First-principles data

Q: What does HSE06 on r²SCAN geometries give for an O atom (neighbours Ga at 1.85 Å (which has 3 O), In at 2.05 Å (5 O), In at 2.15 Å (5 O); 2.79 Å from the defect) at an O vacancy (charge +1; the missing O was bonded to 1 Ga and 3 Zn; nearest metals Ga at 1.8 Å, Zn at 2.5 Å, Zn at 2.5 Å, Zn at 2.7 Å and Zn at 3.7 Å) in low-density amorphous InGaZnO4 (5.24 g/cm³) (remark: a learned potential made the glass; this form is never the stable one in HSE06)?
A: The net s spin on the atom (in its PAW sphere) is 0.008 electrons and the net p spin on the atom (in its PAW sphere) is 0.063 electrons.